Simulation summary

formula	space group	functional	net magnetic moment [μB/atom]
MoIrAl<sub>3</sub>	P-3m1, #164	r2SCAN meta-GGA	0.00
Zr<sub>2</sub>WB<sub>2</sub>	P4/mbm, #127	r2SCAN meta-GGA	0.00